Calculated properties

β-Si3N4(0001) with 6.0 NH2 and 6.0 NH per nm², reaction N-H* + SiH4 → N-SiH3* + H2 (first ligand exchange), 1.50 nm² cell by RPBE//r2SCAN+rVV10 (remark: not checked against measurements) -> adsorption energy before reaction, E(adsorbed) − E(separated) 0.21 eV, overall reaction energy, from separated reactants to separated products -0.16 eV, energy change from separated reactants to products still adsorbed on the surface -0.15 eV, desorption energy of the gaseous product -0.01 eV
the reaction 3 Rh(acac)3(g) + 4 SiH4(g) → Rh3Si4(s) + 9 CH3CCH(g) + 63/8 CH2CO(g) + 9/4 CO2(g) + 8 H2(g) + 45/8 H2O(g), acac: acetylacetonate by r2SCAN+rVV10//rev-vdW-DF2 (remark: this method missed its lab check, putting depositions too far uphill) -> electronic energy change of the reaction, ΔE 24.98 eV, ΔrG at 200 °C, pi = 1 bar for every gas 3.06 eV, ΔrG at 300 °C, pi = 1 bar for every gas -1.01 eV, ΔrG at 400 °C, pi = 1 bar for every gas -5.08 eV
N2 adsorbed on bare Cu2O(111), coverage 0.81 per nm², intact by r2SCAN+rVV10 (remark: distant slab atoms move, so it may depend on the cell's size; the surface is metastable, as it has a lower form) -> E_def(surface) 0.30 eV, adsorbate deformation energy 0.01 eV, interaction energy between the deformed adsorbate and the deformed surface -1.05 eV, non-local van der Waals contribution to the adsorption energy -0.11 eV, zero-point vibrational energy difference upon adsorption 0.05 eV, highest harmonic vibrational frequency of the adsorbate 2315 1/cm
silicon dangling bond backed by one germanium, one oxygen and one silicon atom near the interface of HfO2/SiO2 on Si0.75Ge0.25(001) strained to the silicon lattice, 0.6 Å into the Si0.75Ge0.25 from interface 1, the upper (001) face of Si0.75Ge0.25 against SiO2, total charge +1, reaction: Si-H + H in a bond of the channel → bare Si + H2 by HISS (remark: one path at one site in one model; the same calculation in HSE06 missed its lab check) -> forward reaction barrier 0.98 eV, reverse energy barrier 0.81 eV, reaction energy ΔEr (EFS − EIS) 0.17 eV